According to DFT-PBEsol, Ta5VRhNi (space group P1) has a density of states within about 0.4 eV of the Fermi level of 0.866 states/eV per atom.
At the DFT-PBEsol level, Mg₄GaPb (space group Fd3̄m, no. 227) shows a density of states within about 0.4 eV of the Fermi level of 0.357 states/eV per atom and an energy relative to the P4/mmm order of -0.981 meV/atom.
At the DFT-PBEsol level, BaCaSi4 (space group P6/mmm) shows a density of states within about 0.4 eV of the Fermi level of 0.486 states/eV per atom.
At the DFT-HSE06 level, Mn₂Ag₂AsS₆ (space group C2/m, no. 12) (without spin polarization) shows a density of states within about 0.4 eV of the Fermi level of 0.235 states/eV per atom.
According to DFT-r2SCAN, VMo2NbO8 (space group P2/m) has a density of states within about 0.4 eV of the Fermi level of 0.569 states/eV per atom.
At the DFT-PBEsol level, Ba₂YAuO₆ (space group P4/mmm, no. 123) (P4/mmm atomic arrangement with 33% mixed pairs) shows a density of states within about 0.4 eV of the Fermi level of 0.734 states/eV per atom and an energy relative to the Fm-3m order of 172.4 meV/atom.
According to HSEsol, Pd2Sn (space group Cmc21) has a density of states within about 0.4 eV of the Fermi level of 0.317 states/eV per atom.
According to r2SCAN+D3(BJ)-ATM, TiNb₃S₄Se₄ (space group P3m1, no. 156) has a density of states within about 0.4 eV of the Fermi level of 0.369 states/eV per atom, a spin polarisation near the Fermi level of -38.07 % and a largest spin moment on one atom of 0.546 μB.
At the DFT-r2SCAN level, CrAu₂Ni (space group I4̄m2, no. 119) shows a density of states within about 0.4 eV of the Fermi level of 0.869 states/eV per atom and a largest spin moment on one atom of 3.669 μB.
At the rMGGAC level, TaSn3S2Se6 (space group P2/m) (remark: doubtful: the run may have ended in a false, metastable or unconverged electronic or spin state) shows a density of states within about 0.4 eV of the Fermi level of 0.201 states/eV per atom.
According to vdW-DF-cx+SOC, PuAl₃ (space group Pm3̄m, no. 221) (+4.5% (001) biaxial strain) has a density of states within about 0.4 eV of the Fermi level of 1.162 states/eV per atom, a largest spin moment on one atom of 4.683 μB and a largest orbital moment on one atom, in size of 1.978 μB.
At the MS0 level, Ag₅Al₆ (space group Immm, no. 71) (at 1.5 gigapascals) shows a density of states within about 0.4 eV of the Fermi level of 0.302 states/eV per atom.